Relaxed structures from a DFT study of Hf on Al's site next to a vacancy of N in AlN (P63mc)

They can include metastable forms and reference structures, such as a clean host or a free molecule. Learned potentials proposed many of the starting structures, and made any amorphous part.

A periodic cell (Al149HfN149, charge +1, net moment 1 μB), relaxed in HSE06:
299
Lattice="15.5237 0 0 -7.7618 13.4439 0 0 0 14.9044" pbc="T T T"
Al 6.214 1.798 -0.001
Al 9.309 1.798 -0.001
Al 4.65 4.469 0
Al 7.761 4.478 0
Al 10.873 4.469 0
Al 6.187 7.129 0.006
Al 9.336 7.129 0.006
Al -3.093 7.16 -0.001
Al 3.093 7.16 -0.001
Al -1.536 9.858 0
Al 1.535 9.858 0
Al -3.064 12.56 0.003
Al 0 12.553 0.001
Al 3.063 12.56 0.004
N 0 1.784 1.893
N 3.104 1.787 1.893
N 6.21 1.795 1.896
N 9.313 1.795 1.896
N 12.418 1.788 1.894
N -1.552 4.476 1.895
N 1.551 4.476 1.895
N 4.656 4.479 1.897
N 7.761 4.485 1.897
N 10.867 4.479 1.897
N -3.104 7.168 1.897
N 0 7.168 1.896
N 3.103 7.168 1.897
N 6.208 7.171 1.899
N 9.315 7.171 1.9
N -4.653 9.857 1.893
N -1.55 9.86 1.898
N 1.549 9.86 1.898
N 4.652 9.857 1.893
N 7.761 9.87 1.94
N -6.214 12.536 1.875
N -3.101 12.549 1.899
N 3.1 12.549 1.9
N 6.212 12.537 1.877
N 0 12.55 1.898
Al 1.554 0.898 2.479
Al 4.66 0.898 2.486
Al 7.761 0.898 2.485
Al 10.862 0.898 2.486
Al 13.969 0.899 2.479
Al 0 3.582 2.482
Al 3.103 3.582 2.484
Al 6.209 3.585 2.485
Al 9.313 3.585 2.485
Al 12.42 3.583 2.484
Al -1.55 6.269 2.483
Al 1.55 6.269 2.483
Al 4.651 6.268 2.489
Al 7.761 6.272 2.492
Al 10.872 6.268 2.489
Al 6.181 8.949 2.509
Al 9.342 8.949 2.509
Al -3.095 8.958 2.488
Al 0 8.959 2.485
Al 3.094 8.958 2.488
Al -4.647 11.649 2.485
Al 4.646 11.649 2.486
Al -1.548 11.651 2.488
Al 1.547 11.651 2.488
Al 7.761 11.689 2.526
N 1.552 0.89 4.376
N 4.657 0.897 4.381
N 7.761 0.898 4.381
N 10.866 0.897 4.381
N 13.971 0.89 4.377
N 0 3.581 4.378
N 3.104 3.583 4.38
N 6.21 3.587 4.381
N 9.313 3.587 4.381
N 12.419 3.583 4.38
N -1.553 6.272 4.38
N 1.552 6.272 4.38
N 4.658 6.275 4.384
N 7.761 6.278 4.388
N 10.865 6.275 4.384
N -3.107 8.963 4.384
N 0 8.961 4.381
N 3.106 8.963 4.384
N 6.207 8.964 4.393
N 9.315 8.964 4.393
N -4.661 11.651 4.382
N -1.553 11.651 4.383
N 1.552 11.651 4.383
N 4.659 11.651 4.383
N 7.761 11.657 4.399
Al 0 1.791 4.965
Al 3.105 1.792 4.966
Al 6.21 1.794 4.967
Al 9.313 1.794 4.968
Al 12.418 1.793 4.967
Al -1.552 4.48 4.966
Al 1.551 4.48 4.966
Al 4.656 4.48 4.968
Al 7.761 4.481 4.969
Al 10.867 4.48 4.968
Al -3.103 7.168 4.969
Al 0 7.168 4.967
Al 3.102 7.168 4.969
Al 6.207 7.168 4.98
Al 9.315 7.168 4.98
Al -4.653 9.86 4.98
Al -1.551 9.859 4.969
Al 1.55 9.859 4.969
Al 4.652 9.86 4.98
Al 7.761 9.858 4.982
Al -3.103 12.549 4.968
Al 0 12.55 4.968
Al 3.102 12.549 4.968
Al -6.204 12.551 4.984
Al 6.203 12.551 4.984
N 0 1.791 6.863
N 3.103 1.793 6.863
N 6.209 1.795 6.864
N 9.314 1.795 6.864
N 12.42 1.793 6.864
N -1.552 4.481 6.863
N 1.552 4.481 6.863
N 4.657 4.483 6.865
N 7.761 4.484 6.866
N 10.866 4.483 6.865
N -3.104 7.17 6.865
N 0 7.17 6.864
N 3.104 7.17 6.865
N 6.209 7.176 6.878
N 9.314 7.176 6.878
N -4.66 9.86 6.877
N -1.553 9.859 6.864
N 1.552 9.859 6.865
N 4.659 9.86 6.878
N 7.761 9.862 6.88
N -6.211 12.548 6.879
N -3.105 12.549 6.864
N 0 12.55 6.864
N 3.105 12.549 6.865
N 6.21 12.548 6.879
Al 4.658 0.899 7.448
Al 7.761 0.898 7.449
Al 10.865 0.899 7.449
Al 0 3.587 7.448
Al 3.104 3.587 7.449
Al 12.419 3.587 7.449
Al -1.551 6.273 7.45
Al 1.551 6.273 7.45
Al 0 8.962 7.449
Al -1.551 11.652 7.448
Al 1.55 11.652 7.448
Al 1.553 0.902 7.453
Al 13.97 0.902 7.453
Al 6.209 3.586 7.45
Al 9.314 3.586 7.45
Al 4.653 6.273 7.452
Al 7.761 6.273 7.455
Al 10.869 6.273 7.452
Al -3.101 8.961 7.451
Al 3.1 8.961 7.452
Al 6.21 8.966 7.468
Al 9.312 8.966 7.468
Al -4.652 11.655 7.456
Al 4.652 11.655 7.456
Al 7.761 11.652 7.467
N 4.658 0.9 9.346
N 7.761 0.899 9.346
N 10.865 0.9 9.346
N 0 3.586 9.347
N 3.104 3.587 9.347
N 6.209 3.588 9.348
N 9.314 3.588 9.348
N 12.419 3.587 9.347
N -1.552 6.274 9.348
N 1.551 6.274 9.348
N 4.655 6.276 9.349
N 10.868 6.276 9.349
N -3.102 8.962 9.348
N 0 8.962 9.346
N 3.101 8.962 9.348
N -1.551 11.652 9.345
N 1.55 11.652 9.345
N 1.553 0.902 9.351
N 13.97 0.901 9.351
N 7.761 6.275 9.351
N 6.216 8.971 9.38
N 9.307 8.971 9.38
N -4.654 11.656 9.353
N 4.653 11.656 9.353
N 7.762 11.653 9.38
Al 0 1.799 9.932
Al 3.109 1.798 9.931
Al 6.211 1.796 9.932
Al 9.312 1.796 9.932
Al 12.414 1.798 9.931
Al -1.553 4.482 9.932
Al 1.552 4.482 9.932
Al 4.656 4.481 9.932
Al 7.761 4.48 9.935
Al 10.867 4.481 9.932
Al -3.102 7.169 9.933
Al 0 7.17 9.933
Al 3.101 7.169 9.933
Al 6.207 7.162 9.931
Al 9.315 7.162 9.931
Al -4.644 9.864 9.93
Al -1.549 9.861 9.931
Al 1.548 9.861 9.931
Al 4.643 9.864 9.93
Al -6.199 12.558 9.927
Al -3.096 12.554 9.931
Al 0 12.551 9.93
Al 3.096 12.554 9.931
Al 6.199 12.558 9.928
Al 7.761 9.868 9.966
N 0 1.793 11.832
N 3.11 1.796 11.83
N 6.212 1.797 11.83
N 9.312 1.797 11.83
N 12.413 1.796 11.83
N -1.553 4.479 11.831
N 1.552 4.479 11.831
N 4.657 4.48 11.83
N 7.762 4.484 11.834
N 10.866 4.48 11.83
N -3.103 7.169 11.833
N 0 7.169 11.831
N 3.102 7.169 11.833
N 6.207 7.163 11.829
N 9.316 7.163 11.829
N -4.639 9.866 11.825
N -1.547 9.862 11.829
N 1.546 9.862 11.829
N 4.638 9.866 11.825
N -6.196 12.562 11.837
N -3.095 12.554 11.826
N 0 12.553 11.828
N 3.095 12.554 11.826
N 6.196 12.562 11.838
N 7.761 9.879 11.945
Al 1.56 0.916 12.411
Al 4.664 0.9 12.415
Al 7.762 0.899 12.416
Al 10.859 0.9 12.416
Al 13.963 0.915 12.411
Al 0 3.587 12.417
Al 3.105 3.587 12.416
Al 6.209 3.586 12.417
Al 9.314 3.586 12.417
Al 12.418 3.587 12.416
Al -1.55 6.271 12.417
Al 1.549 6.271 12.417
Al 4.649 6.266 12.417
Al 7.762 6.271 12.417
Al 10.874 6.266 12.417
Al 6.158 8.944 12.389
Al 9.365 8.944 12.389
Al -3.087 8.959 12.416
Al 0 8.961 12.416
Al 3.086 8.959 12.416
Al -4.634 11.654 12.412
Al -1.545 11.654 12.415
Al 1.545 11.654 12.415
Al 4.633 11.654 12.412
Al 7.762 11.719 12.384
N 1.554 0.882 14.309
N 4.664 0.9 14.315
N 7.761 0.9 14.316
N 10.859 0.9 14.315
N 13.969 0.882 14.31
N 0 3.57 14.316
N 3.1 3.576 14.315
N 6.209 3.588 14.316
N 9.314 3.588 14.316
N 12.423 3.576 14.315
N -1.548 6.263 14.315
N 1.547 6.263 14.315
N 4.642 6.256 14.316
N 7.761 6.279 14.319
N 10.881 6.256 14.316
N 6.11 8.91 14.285
N 9.413 8.91 14.285
N -3.074 8.952 14.314
N 0 8.954 14.314
N 3.073 8.952 14.314
N -4.587 11.649 14.307
N -1.536 11.649 14.315
N 1.536 11.649 14.315
N 4.586 11.649 14.307
Hf 7.761 10.007 14.81
Al 0 1.78 14.902
Al 3.112 1.79 14.902
Al 12.411 1.79 14.902
Al -1.55 4.473 14.902
Al 1.549 4.473 14.902
Al 0 7.164 14.902
Al -4.594 9.861 14.901
Al 4.593 9.861 14.902
Al -6.138 12.539 14.87
Al 6.137 12.539 14.872

A periodic cell (Al149HfN149, net moment 2 μB), relaxed in HSE06:
299
Lattice="15.5237 0 0 -7.7618 13.4439 0 0 0 14.9044" pbc="T T T"
Al 3.099 1.792 0.001
Al 6.189 1.808 0.007
Al 12.429 1.824 -0.001
Al -1.546 4.495 0.001
Al 1.549 4.477 0.001
Al 4.652 4.479 0.002
Al 7.752 4.493 0.002
Al 3.107 7.145 0.007
Al -3.098 7.178 0
Al 0.01 7.18 0.002
Al 6.214 7.156 0.002
Al 9.318 7.173 -0.001
Al -4.647 9.861 0
Al -1.535 9.869 0.004
Al 1.583 9.879 0.01
Al -6.195 12.547 0.001
Al 6.241 12.542 -0.001
Al -3.092 12.552 0.002
Al 0.032 12.565 0.01
N -0.006 1.79 1.896
N 3.099 1.792 1.899
N 6.199 1.8 1.904
N 9.307 1.798 1.898
N 12.415 1.795 1.894
N -1.554 4.482 1.898
N 1.548 4.478 1.899
N 4.652 4.479 1.9
N 7.757 4.484 1.901
N 10.865 4.483 1.897
N -3.104 7.171 1.898
N -0.003 7.165 1.899
N 3.106 7.158 1.904
N 6.209 7.166 1.901
N 9.314 7.171 1.898
N 1.549 9.826 1.929
N -4.657 9.859 1.898
N -1.552 9.86 1.903
N 4.658 9.851 1.898
N 7.762 9.857 1.897
N -6.21 12.547 1.898
N -3.111 12.549 1.899
N 3.101 12.546 1.948
N 6.209 12.544 1.894
N -0.031 12.562 1.929
Al 1.548 0.895 2.484
Al 4.652 0.897 2.487
Al 7.75 0.905 2.494
Al 10.861 0.908 2.494
Al 13.966 0.894 2.483
Al -0.003 3.583 2.484
Al 3.101 3.584 2.486
Al 6.204 3.589 2.489
Al 9.311 3.591 2.486
Al 12.417 3.589 2.484
Al -1.554 6.273 2.485
Al 1.55 6.27 2.487
Al 4.657 6.269 2.489
Al 7.763 6.275 2.487
Al 10.867 6.276 2.483
Al 3.106 8.949 2.494
Al -3.105 8.963 2.484
Al -0.007 8.952 2.495
Al 6.213 8.958 2.486
Al 9.316 8.963 2.483
Al 1.527 11.637 2.467
Al 4.664 11.642 2.494
Al 7.763 11.649 2.484
Al -4.659 11.651 2.485
Al -1.566 11.652 2.495
N 1.549 0.896 4.382
N 4.653 0.896 4.384
N 7.759 0.902 4.391
N 10.863 0.901 4.388
N 13.967 0.894 4.381
N -0.003 3.583 4.382
N 3.102 3.584 4.383
N 6.207 3.587 4.385
N 9.313 3.588 4.384
N 12.417 3.585 4.382
N -1.555 6.272 4.383
N 1.55 6.271 4.384
N 4.657 6.272 4.385
N 7.762 6.275 4.383
N 10.866 6.274 4.381
N -3.108 8.961 4.382
N -0.008 8.957 4.392
N 3.108 8.958 4.391
N 6.21 8.961 4.384
N 9.314 8.963 4.381
N -1.562 11.648 4.392
N 1.542 11.646 4.38
N 4.659 11.647 4.388
N -4.66 11.651 4.383
N 7.76 11.651 4.382
Al -0.003 1.791 4.967
Al 3.101 1.792 4.969
Al 6.204 1.794 4.97
Al 9.311 1.796 4.973
Al 12.417 1.793 4.971
Al -1.554 4.481 4.968
Al 1.55 4.479 4.969
Al 4.654 4.48 4.971
Al 7.759 4.483 4.969
Al 10.865 4.483 4.967
Al -3.106 7.17 4.968
Al -0.003 7.166 4.972
Al 3.103 7.166 4.97
Al 6.209 7.168 4.969
Al 9.314 7.171 4.968
Al -4.658 9.859 4.968
Al -1.557 9.857 4.972
Al 1.549 9.857 4.964
Al 4.658 9.855 4.973
Al 7.762 9.858 4.967
Al -6.211 12.547 4.968
Al -3.11 12.548 4.972
Al -0.004 12.546 4.964
Al 3.097 12.544 4.956
Al 6.208 12.546 4.971
N -0.001 1.793 6.864
N 3.102 1.793 6.866
N 6.205 1.794 6.866
N 9.314 1.795 6.87
N 12.418 1.793 6.869
N -1.553 4.482 6.865
N 1.55 4.48 6.866
N 4.655 4.481 6.867
N 7.76 4.482 6.866
N 10.866 4.483 6.864
N -3.105 7.17 6.866
N -0.001 7.168 6.868
N 3.103 7.167 6.866
N 6.209 7.169 6.866
N 9.314 7.171 6.866
N -4.658 9.859 6.866
N -1.555 9.858 6.868
N 1.551 9.859 6.866
N 4.658 9.858 6.87
N 7.763 9.858 6.864
N -6.21 12.548 6.865
N -3.108 12.549 6.868
N -0.001 12.548 6.866
N 3.104 12.548 6.862
N 6.209 12.547 6.869
Al 7.758 0.897 7.446
Al 13.972 0.897 7.449
Al 9.313 3.589 7.45
Al 12.418 3.588 7.45
Al -0.002 8.962 7.448
Al 3.103 8.96 7.446
Al 6.212 8.961 7.45
Al 7.763 11.65 7.45
Al -1.555 11.651 7.448
Al 1.553 11.652 7.448
Al 1.551 0.896 7.451
Al 4.654 0.897 7.453
Al 10.865 0.895 7.451
Al -0.001 3.585 7.451
Al 3.103 3.584 7.453
Al 6.207 3.586 7.452
Al -1.553 6.274 7.453
Al 1.551 6.272 7.453
Al 4.656 6.273 7.452
Al 7.762 6.274 7.451
Al 10.866 6.275 7.452
Al -3.106 8.963 7.453
Al 9.315 8.963 7.452
Al -4.658 11.651 7.453
Al 4.655 11.652 7.451
N 1.552 0.896 9.349
N 4.655 0.897 9.35
N 7.758 0.898 9.342
N 13.973 0.898 9.345
N -0.001 3.586 9.349
N 3.103 3.585 9.35
N 6.208 3.586 9.349
N 9.314 3.591 9.345
N 12.419 3.591 9.346
N -1.552 6.276 9.35
N 1.551 6.273 9.35
N 4.657 6.273 9.349
N 7.763 6.275 9.348
N 10.867 6.276 9.35
N -0.002 8.963 9.344
N 3.104 8.959 9.342
N 6.214 8.96 9.346
N 9.316 8.963 9.35
N 7.766 11.65 9.346
N -1.554 11.65 9.344
N 10.866 0.898 9.356
N -3.105 8.963 9.351
N -4.655 11.651 9.35
N 1.559 11.656 9.353
N 4.658 11.651 9.356
Al 0.001 1.794 9.935
Al 3.104 1.793 9.936
Al 6.208 1.793 9.936
Al 9.305 1.799 9.923
Al 12.424 1.799 9.926
Al -1.551 4.485 9.935
Al 1.552 4.482 9.936
Al 4.656 4.481 9.936
Al 7.759 4.484 9.934
Al 10.866 4.484 9.934
Al -3.104 7.172 9.937
Al 0.001 7.172 9.935
Al 3.104 7.169 9.936
Al 6.21 7.168 9.934
Al 9.315 7.171 9.935
Al 4.658 9.848 9.923
Al -4.656 9.859 9.937
Al -1.552 9.86 9.934
Al 1.552 9.856 9.923
Al 7.764 9.858 9.934
Al -6.206 12.548 9.935
Al -3.103 12.548 9.935
Al -0.003 12.55 9.923
Al 6.218 12.55 9.926
Al 3.109 12.551 9.942
N 0.001 1.794 11.834
N 3.104 1.793 11.834
N 6.208 1.794 11.832
N 9.298 1.807 11.816
N 12.43 1.808 11.821
N -1.549 4.488 11.832
N 1.552 4.481 11.834
N 4.654 4.48 11.832
N 7.757 4.486 11.83
N 10.866 4.485 11.833
N -3.102 7.174 11.835
N 0.003 7.174 11.834
N 3.104 7.169 11.832
N 6.21 7.165 11.83
N 9.315 7.171 11.833
N 4.662 9.839 11.816
N -4.653 9.86 11.835
N -1.549 9.861 11.833
N 1.55 9.853 11.817
N 7.765 9.858 11.833
N -6.202 12.548 11.832
N -3.101 12.549 11.834
N -0.007 12.55 11.817
N 6.228 12.551 11.821
N 3.133 12.564 11.867
Al 1.553 0.896 12.419
Al 4.658 0.898 12.42
Al 7.761 0.896 12.424
Al 10.861 0.948 12.379
Al 13.972 0.897 12.413
Al 0 3.587 12.419
Al 3.104 3.585 12.42
Al 6.207 3.586 12.419
Al 9.308 3.597 12.417
Al 12.423 3.598 12.418
Al -1.549 6.28 12.42
Al 1.554 6.274 12.42
Al 4.656 6.272 12.419
Al 7.762 6.275 12.419
Al 10.869 6.279 12.42
Al -3.099 8.966 12.422
Al 0.003 8.966 12.42
Al 3.103 8.963 12.424
Al 6.216 8.952 12.417
Al 9.319 8.963 12.42
Al 1.539 11.644 12.414
Al 4.698 11.621 12.379
Al 7.775 11.65 12.418
Al -4.65 11.653 12.42
Al -1.548 11.654 12.42
N 1.549 0.895 14.318
N 4.65 0.899 14.319
N 7.733 0.935 14.319
N 13.964 0.893 14.314
N 10.85 1.025 14.272
N -0.003 3.583 14.318
N 3.1 3.583 14.319
N 6.202 3.595 14.318
N 9.303 3.618 14.315
N 12.428 3.609 14.316
N -1.544 6.286 14.318
N 1.551 6.267 14.319
N 4.662 6.264 14.318
N 7.766 6.277 14.317
N 10.873 6.284 14.318
N 3.124 8.919 14.319
N 6.232 8.937 14.315
N -3.091 8.971 14.32
N 0.02 8.979 14.319
N 9.325 8.964 14.318
N 4.76 11.573 14.272
N 7.786 11.648 14.316
N -4.643 11.653 14.318
N -1.529 11.661 14.319
Hf 2.939 12.452 14.744
Al -0.003 1.792 14.902
Al 9.278 1.838 14.903
Al 10.866 4.493 14.902
Al 4.678 9.805 14.903
Al 7.771 9.854 14.902

A periodic cell (Al149HfN149, charge -1, net moment 1 μB), relaxed in HSE06:
299
Lattice="15.5237 0 0 -7.7618 13.4439 0 0 0 14.9044" pbc="T T T"
Al -0.01 1.791 0.002
Al 3.099 1.792 0.002
Al -1.558 4.477 0.004
Al 1.549 4.481 0.005
Al 4.655 4.482 0.002
Al -3.104 7.171 0.002
Al 0 7.17 0.006
Al 3.104 7.173 0.006
Al 6.207 7.175 0.003
Al 9.314 7.171 0.001
Al -4.658 9.859 0.003
Al -1.553 9.857 0.002
Al 1.553 9.866 0.005
Al 4.653 9.869 0.004
Al 7.759 9.862 0.006
Al -6.214 12.548 0.005
Al -3.107 12.546 0.001
N 12.43 1.796 1.846
N -0.009 1.792 1.9
N 3.092 1.792 1.899
N 6.182 1.795 1.881
N 9.251 1.828 1.874
N -1.558 4.479 1.9
N 1.549 4.481 1.902
N 4.653 4.483 1.899
N 7.747 4.502 1.882
N 10.881 4.496 1.873
N -3.102 7.174 1.897
N 0 7.17 1.902
N 3.103 7.173 1.902
N 6.203 7.181 1.899
N 9.314 7.174 1.899
N -4.659 9.859 1.901
N -1.555 9.854 1.897
N 1.552 9.867 1.901
N 4.652 9.87 1.902
N 7.758 9.863 1.903
N -6.215 12.548 1.902
N -3.109 12.545 1.899
N -0.005 12.527 1.873
N 3.107 12.549 1.857
N 6.203 12.551 1.895
Al 7.725 0.871 2.436
Al 9.319 3.627 2.44
Al 1.538 0.898 2.488
Al 4.643 0.895 2.484
Al 10.857 0.917 2.498
Al 13.948 0.903 2.487
Al -0.009 3.584 2.488
Al 3.101 3.585 2.486
Al 6.21 3.584 2.476
Al 12.408 3.563 2.5
Al -1.553 6.27 2.488
Al 1.551 6.274 2.488
Al 4.655 6.277 2.486
Al 7.756 6.286 2.485
Al 10.872 6.278 2.484
Al -3.105 8.962 2.487
Al 0.004 8.967 2.488
Al 3.101 8.971 2.489
Al 6.2 8.974 2.489
Al 9.31 8.967 2.488
Al -1.554 11.644 2.484
Al -4.663 11.652 2.488
Al 1.567 11.675 2.502
Al 4.638 11.671 2.492
Al 7.749 11.658 2.49
N 7.653 0.809 4.328
N 9.334 3.722 4.331
N 1.533 0.898 4.385
N 4.63 0.892 4.381
N 13.935 0.905 4.386
N 0.006 3.586 4.386
N 3.106 3.584 4.384
N 6.216 3.58 4.377
N 12.444 3.606 4.395
N -1.546 6.28 4.386
N 1.556 6.271 4.386
N 4.659 6.272 4.384
N 7.751 6.298 4.381
N 10.88 6.305 4.381
N -3.109 8.965 4.384
N -0.002 8.954 4.386
N 3.106 8.956 4.388
N 6.198 8.977 4.386
N 9.307 8.971 4.385
N -1.573 11.624 4.382
N 1.547 11.621 4.396
N -4.669 11.652 4.385
N 4.629 11.676 4.391
N 7.745 11.66 4.388
Hf 9.502 1.68 4.776
Al -0.03 1.793 4.972
Al 3.087 1.791 4.97
Al 6.186 1.782 4.964
Al 12.322 1.756 5.011
Al -1.542 4.484 4.979
Al 1.554 4.479 4.972
Al 4.661 4.478 4.967
Al 7.759 4.505 4.964
Al 10.904 4.514 4.968
Al -3.095 7.178 4.972
Al 0.004 7.167 4.972
Al 3.107 7.168 4.972
Al 6.202 7.185 4.97
Al 9.315 7.177 4.966
Al -1.555 9.846 4.972
Al 1.555 9.849 4.979
Al -4.661 9.86 4.969
Al 4.642 9.882 4.974
Al 7.752 9.868 4.97
Al -3.111 12.542 4.966
Al -0.01 12.498 4.97
Al -6.223 12.55 4.97
Al 3.087 12.643 5.034
Al 6.181 12.562 4.978
N 0.015 1.791 6.87
N 3.106 1.791 6.868
N 6.205 1.785 6.861
N 9.301 1.799 6.939
N 12.487 1.823 6.94
N -1.537 4.495 6.877
N 1.559 4.479 6.87
N 4.663 4.477 6.866
N 7.764 4.487 6.861
N 10.876 4.488 6.871
N -3.1 7.173 6.872
N 0.005 7.166 6.871
N 3.109 7.164 6.871
N 6.212 7.167 6.868
N 9.316 7.172 6.866
N 1.547 9.835 6.878
N 4.666 9.842 6.872
N -4.657 9.858 6.868
N -1.553 9.852 6.872
N 7.763 9.857 6.869
N -6.208 12.546 6.869
N -3.106 12.543 6.867
N -0.002 12.534 6.873
N 6.211 12.545 6.88
N 3.112 12.46 6.958
Al 10.89 0.876 7.346
Al 6.218 3.579 7.447
Al 1.556 0.895 7.454
Al 4.657 0.892 7.451
Al 7.762 0.889 7.459
Al 13.992 0.896 7.475
Al 0.003 3.582 7.456
Al 3.109 3.582 7.452
Al 9.319 3.587 7.458
Al 12.436 3.595 7.469
Al -1.547 6.277 7.458
Al 1.556 6.271 7.455
Al 4.661 6.269 7.453
Al 7.765 6.274 7.451
Al 10.87 6.276 7.454
Al -3.106 8.962 7.457
Al -0.001 8.953 7.459
Al 3.108 8.959 7.457
Al 6.213 8.956 7.455
Al 9.314 8.963 7.453
Al -4.658 11.65 7.453
Al -1.554 11.646 7.455
Al 1.549 11.625 7.476
Al 4.67 11.627 7.482
Al 7.762 11.65 7.455
N 10.88 0.887 9.324
N 6.212 3.582 9.347
N 1.559 0.894 9.353
N 4.657 0.894 9.35
N 7.753 0.887 9.357
N 13.993 0.886 9.372
N 0.006 3.584 9.355
N 3.108 3.583 9.352
N 9.317 3.595 9.356
N 12.424 3.6 9.367
N -1.549 6.277 9.356
N 1.555 6.271 9.355
N 4.66 6.27 9.352
N 7.763 6.273 9.35
N 10.868 6.28 9.352
N -3.106 8.962 9.355
N -0.002 8.956 9.357
N 3.108 8.957 9.356
N 6.215 8.956 9.354
N 9.316 8.962 9.352
N -4.657 11.649 9.352
N -1.558 11.646 9.353
N 1.539 11.637 9.372
N 4.678 11.634 9.376
N 7.771 11.645 9.354
Al 0.008 1.792 9.943
Al 3.107 1.791 9.937
Al 6.211 1.789 9.935
Al 9.331 1.782 9.896
Al 12.418 1.785 9.906
Al -1.547 4.483 9.94
Al 1.555 4.479 9.939
Al 4.661 4.478 9.935
Al 7.765 4.479 9.935
Al 10.869 4.485 9.937
Al -3.103 7.17 9.939
Al 0.002 7.167 9.943
Al 3.107 7.167 9.94
Al 6.212 7.167 9.938
Al 9.315 7.17 9.936
Al 4.661 9.85 9.946
Al -4.657 9.858 9.938
Al -1.552 9.855 9.939
Al 1.552 9.85 9.943
Al 7.764 9.856 9.939
Al -6.207 12.546 9.939
Al -3.106 12.545 9.936
Al -0.004 12.542 9.94
Al 3.11 12.549 9.906
Al 6.219 12.541 9.946
N 0.007 1.795 11.838
N 3.104 1.792 11.835
N 6.205 1.793 11.832
N 9.312 1.793 11.811
N 12.422 1.792 11.818
N -1.545 4.484 11.835
N 1.555 4.481 11.837
N 4.656 4.481 11.833
N 7.758 4.484 11.832
N 10.866 4.487 11.832
N -3.103 7.171 11.836
N 0.002 7.168 11.84
N 3.106 7.167 11.838
N 6.209 7.169 11.836
N 9.314 7.172 11.834
N 1.553 9.85 11.838
N -4.658 9.858 11.837
N -1.553 9.856 11.837
N 4.657 9.85 11.84
N 7.762 9.857 11.838
N -6.209 12.547 11.837
N -3.108 12.546 11.834
N -0.006 12.544 11.834
N 3.106 12.544 11.818
N 6.216 12.543 11.838
Al 1.552 0.896 12.425
Al 4.655 0.894 12.419
Al 7.764 0.896 12.405
Al 10.865 0.896 12.394
Al 13.971 0.896 12.407
Al 0.001 3.585 12.425
Al 3.105 3.584 12.422
Al 6.209 3.585 12.416
Al 9.315 3.582 12.404
Al 12.421 3.583 12.403
Al -1.551 6.272 12.425
Al 1.553 6.272 12.425
Al 4.658 6.273 12.423
Al 7.762 6.275 12.419
Al 10.867 6.276 12.419
Al -3.105 8.962 12.423
Al 0.001 8.961 12.426
Al 3.105 8.96 12.427
Al 6.209 8.962 12.426
Al 9.313 8.963 12.424
Al -1.555 11.649 12.419
Al 1.556 11.65 12.405
Al -4.658 11.651 12.424
Al 4.656 11.651 12.408
Al 7.762 11.651 12.426
N 1.549 0.896 14.321
N 4.649 0.894 14.315
N 7.753 0.892 14.303
N 10.856 0.903 14.294
N 13.973 0.894 14.3
N -0.001 3.585 14.321
N 3.103 3.585 14.32
N 6.205 3.587 14.312
N 9.313 3.594 14.303
N 12.421 3.589 14.295
N -1.552 6.274 14.321
N 1.553 6.273 14.322
N 4.656 6.275 14.321
N 7.759 6.281 14.315
N 10.866 6.281 14.313
N -3.107 8.963 14.319
N 0 8.962 14.322
N 3.104 8.963 14.323
N 6.207 8.966 14.323
N 9.312 8.965 14.321
N -1.56 11.647 14.314
N 1.551 11.649 14.298
N -4.661 11.651 14.321
N 4.658 11.652 14.303
N 7.761 11.651 14.322
Al 6.203 1.793 14.892
Al 9.303 1.799 14.888
Al 12.416 1.793 14.878
Al 7.758 4.486 14.893
Al 10.874 4.484 14.886
Al 0.001 12.539 14.887
Al 3.103 12.553 14.884
Al 6.203 12.551 14.902
